First-principles data

crystal, system, theory, remark, "ΔE_removal at the most favorable site found, with any ligands drawn from the surface [eV]"
initially clean Ge(100)-p(2×2) with buckled dimers after adsorption of 12.5 S atoms per nm², "removal of one surface atom as Ge(g), lateral cell area of 1.28 nm²", RPBE//r2SCAN+rVV10, "not checked against measurements; a rebuilt layer, which a real surface needn't reach; an upper bound", 4.41
H-terminated 4H-SiC(0001) (one H per top Si) with 6.1 H per nm² replaced by I, "removal of one surface atom as SiI4(g), lateral cell area of 0.98 nm²", RPBE//r2SCAN+rVV10, not checked against measurements; an upper bound; on the hexagonally stacked one of this polytype's two terraces, 4.37